DFT results

cubic CoSi2 [Fm-3m, #225], vacancies created by randomly removing Si atoms, 5.8 per 100 lattice sites, or 9% of the Si sites / PBEsol / shortest distance from Co to the nearest Co 2.33 Å / shortest distance from Co to the nearest Si 2.17 Å / shortest distance from Si to the nearest Si 2.45 Å